First-principles data

Compound & Symmetry & System & Theory & Remark & Result \\
\hline
NiSn2 & Fm-3m & - & r²SCAN & - & cell length a 6.231 Å; density 8.130 g/cc; mean NN distance 2.698 Å; average distance from Sn to its 4 nearest neighbors 2.698 Å \\
Ta4RhCo & P4/mcc & Fe substituting for Co, 1 in 4 & MS-PBEl & doubtful: it includes the strain energy of another functional's geometry & substitution energy 0.42 eV \\
VMo$_{2}$CrO$_{6}$ & R3, No. 146 & neutral vanadium monovacancy, supercell of 40 atoms & HSE06 & doubtful & theoretical maximum bandgap in the neighbourhood of the Fermi energy 0.447 eV; theoretical HOMO-LUMO energy gap ΔE$_{HL}$ 0.447 eV; total spin magnetic moment of the cell 3 Bohr magnetons; largest local magnetic moment (spin contribution) 2.721 Bohr magnetons \\
orthorhombic GeSe & - & Nb replacing Ge, 25% Nb doping & PBEsol+DMFT & - & max. long-lived d moment (PM state) 0.204 Bohr magnetons; largest equal-time local magnetic moment of any d shell 1.739 Bohr magnetons \\
Pt$_{2}$AgZn$_{2}$ & P4/mbm, No. 127 & (100) face, 3.7 Å thick & r²SCAN+SOC & - & specific surface energy 1.55 J m⁻² \\
Ru$_{2}$AgCu$_{3}$ & Amm2, No. 38 & - & r²SCAN & - & electronic density of states near the Fermi level (within about 0.2 eV) 1.066 states/eV per atom \\
Al$_{5}$NP$_{3}$As & Imm2, No. 44 & (100) face, 5.6 Å thick & r²SCAN & - & ionization potential 5.05 eV \\
Pb$_{2}$Sn$_{2}$S$_{3}$Te & P$\bar{1}$, No. 2 & - & r²SCAN+rVV10 & - & heat of formation -0.52 eV/atom \\